With r2SCAN+rVV10, we obtain for the reaction Si-N + CH3OH → Si-OCH3 + H-N of one molecule with one Si-N bond in Si₄₀O₄₀N₁₈C₁₀H₁₄ model of amorphous SiOCN with 11 at.% hydrogen (one site chosen for a low-lying product: 1.75 Å bond, attacked Si with 2 O and 2 N neighbors, leaving N with 3 Si neighbors, angles to the bond 125° and 126°) (remark: this method missed its lab check on reaction energies; the glass is a bond-switching model) a reaction free energy (25 °C, 1 bar of each gas) of -0.87 eV, a reaction free energy (400 °C, 1 bar of each gas) of -0.18 eV and a reaction free energy (900 °C, 1 bar of each gas) of 0.69 eV.

With r2SCAN+rVV10, we obtain for the reaction La-O + NH3 → La-NH2 + H-O of one molecule with one La-O bond in glassy La₂Hf₂O₇ (one representative site: d(La–O) = 2.55 Å, attacked La neighbors 8 O, leaving O neighbors 1 Hf + 3 La, ∠La–O–X = 90°, 102°, 103° from this bond) (remark: this method missed its lab check on reaction energies; a learned potential made the glass; other bonds change too; the search is unsure in glasses with a metal; the energy may include a settling of the glass) a reaction free energy (25 °C, 1 bar of each gas) of 1.78 eV, a reaction free energy (400 °C, 1 bar of each gas) of 2.38 eV and a reaction free energy (900 °C, 1 bar of each gas) of 3.12 eV.

Calculations on the reaction In-O + NH3 → In-NH2 + H-O of one molecule with one In-O bond in glassy In₂O₃ (single representative site, r(In–O) = 2.15 Å, 5 O on the attacked In, 4 In on the leaving O, angles to the bond 99°/102°/107°) with r2SCAN+rVV10 (remark: this method missed its lab check on reaction energies; a learned potential made the glass; other bonds change too; the search is unsure in glasses with a metal; the attacked bond doesn't fully break) yield a reaction free energy (25 °C, 1 bar of each gas) of 2.14 eV, a reaction free energy (400 °C, 1 bar of each gas) of 2.80 eV and a reaction free energy (900 °C, 1 bar of each gas) of 3.64 eV.

With r2SCAN+rVV10, we obtain for the reaction Si-O + H2 → Si-H + H-O of one molecule with one Si-O bond in amorphous MgSiO3 (at one 1.62 Å bond picked for a low product, with the attacked Si bonded to 4 O, and the leaving O to 1 Si and 2 Mg at angles of 91° and 170° to the bond) (remark: this method missed its lab check on reaction energies; a learned potential made the glass; other bonds change too; the search is unsure in glasses with a metal) a reaction free energy (25 °C, 1 bar of each gas) of 0.89 eV, a reaction free energy (400 °C, 1 bar of each gas) of 1.36 eV and a reaction free energy (900 °C, 1 bar of each gas) of 1.98 eV.

With r2SCAN+rVV10, we obtain for the reaction Si-O + CH3OH → Si-OCH3 + H-O of one molecule with one Si-O bond in glassy HfSiO₄ (one representative site, d(Si–O) = 1.62 Å, ∠Si–O–Si = 133°, attacked Si bound to 4 O, leaving O to 2 Si) (remark: this method missed its lab check on reaction energies; a learned potential made the glass; other bonds change too; the search is unsure in glasses with a metal) a reaction free energy (25 °C, 1 bar of each gas) of 1.36 eV, a reaction free energy (400 °C, 1 bar of each gas) of 2.11 eV and a reaction free energy (900 °C, 1 bar of each gas) of 3.04 eV.